Computed values

With SevenNet-l3i5 (machine-learned potential), we obtain for Cd₅MgS₃Se₃ (P3m1, #156) an elastic constant C44 of 13.45 GPa, a Poisson's ratio (Hill average) of 0.357, a longitudinal speed of sound in a polycrystal of 3.879 km/s, a transverse speed of sound in a polycrystal of 1.828 km/s and an elastic Debye temperature of 202.8 K.
With LDA, we obtain for MgCu2SiS4 (Pmn21) an electron effective mass of 0.24 m_e.
Calculations on YbPd₃B (ytterbium palladium boride) (Pm3̄m, #221) with HISS yield a density of states within about 0.2 eV of the Fermi level of 0.594 states/eV per atom.
With PBEsol, we obtain for Mg₂RhCuO₆ (magnesium rhodium copper oxide) (R3, #146) (+1% uniaxial strain along [11-20]) a volume of 10.0 Å³/atom.
Calculations on cadmoindite (In₂CdS₄) with r2SCAN yield an electron effective mass of 0.14 m_e. When In2CdS4 (Fd-3m) is measured, the electron mass is 0.18 m_e.
With r2SCAN, we obtain for HfS (hafnium sulfide) (I4₁md, #109) a volume of 17.0 Å³/atom.
With PBEsol, we obtain for ZnMnF₆ (zinc manganese fluoride) (P312, #149) a transverse speed of sound in a polycrystal of 2.827 km/s and an elastic Debye temperature of 419.4 K.
Calculations on CoZrF₆ (cobalt zirconium fluoride) (I4/m, #87) with HSE06 yield a largest spin moment on one atom of 2.791 μB.
Calculations on B₂AsBi (R3m, #160) (+2% uniaxial strain along [11-20]) with r2SCAN yield a volume of 17.3 Å³/atom.
Calculations on CoNi3Fe2 (P3m1) with PBEsol yield a density of states within about 0.2 eV of the Fermi level of 1.108 states/eV per atom, a spin polarisation near the Fermi level of -52.83 % and a largest spin moment on one atom of 2.394 μB.
With r2SCAN, we obtain for CuAgB₂Se₄ (I4̄, #82) (+1% biaxial strain in the (001) plane) an energy relative to the unstrained cell of 1.083 meV/atom and a mean in-plane stress, positive in tension of 0.991 GPa.
With HSE06+D3, we obtain for C₆H₁₈Cl₄P₂Si (P2₁/c, #14) (at 0.5 GPa) a calculated band gap of 5.63 eV.